First-principles data

## amorphous InGaZnO4, O atom (bonded to 1 In, 1 Ga and 2 Zn; to 1 In, 2 Ga and 1 Zn without the defect; 2.25 Å from the defect) at an O vacancy (charge 0; the missing O was bonded to 1 In, 1 Ga and 2 Zn; nearest metals Ga at 1.7 Å, Zn at 1.8 Å, Zn at 2.3 Å, In at 2.4 Å and Zn at 3.2 Å)
LAK on r2SCAN geometries results
remark: such values missed their lab check; a learned potential made the glass
¹⁷O C_Q: 3.20 MHz